crystal & space group & case & method & N(E) within ~0.2 eV of E$_F$ [states/eV per atom] \\
\hline
Ni2AgSn & Ama2 & at 4 GPa & r2SCAN+rVV10 & 0.592 \\